Crystal  Case  Theory  Remark  Result
SiOCH, modeled as methylated amorphous SiO<sub>2</sub> with 2.8 Si-CH<sub>3</sub> and 1.4 OH per nm²  reaction O-H* + MoOCl4 → O-MoCl4(OH)*, 1.45 nm² cell, gas at 10 Pa  transition-state theory on r2SCAN+rVV10  this method missed its lab check on sticking probabilities; one patch of a glass that a learned potential made; the product can fall back, so it assumes a further step that takes 1 s; the slab may have a lower form; with estimated vibrations  log10 of the net rate per site in s⁻¹ at 150 °C, ignoring competing reactions -13.5; log10 of the net rate per site in s⁻¹ at 250 °C, ignoring competing reactions -13.6; log10 of the net rate per site in s⁻¹ at 350 °C, ignoring competing reactions -13.7; log10 of the net rate per site in s⁻¹ at 450 °C, ignoring competing reactions -13.7
bare Ru(0001)  reaction Ru(EtCp)2 → C14H17Ru* + H* (by C-H scission; Ru(EtCp)2 = bis(ethylcyclopentadienyl)ruthenium) at a full inhibitor layer of trichloro(propyl)silane (bound by Si(nPr)Cl3 → SiC3H7Cl* + 2 Cl*; 1.3 per nm²), less one molecule per cell,, 1.57 nm² cell, gas at 10 Pa  transition-state theory on optB88-vdW//r2SCAN+rVV10  not checked against measurements; assumes that the H is carried off; with estimated vibrations  log10 of the net rate per site in s⁻¹ at 150 °C, ignoring competing reactions 4.2; log10 of the net rate per site in s⁻¹ at 250 °C, ignoring competing reactions 4.1; log10 of the net rate per site in s⁻¹ at 350 °C, ignoring competing reactions 4.1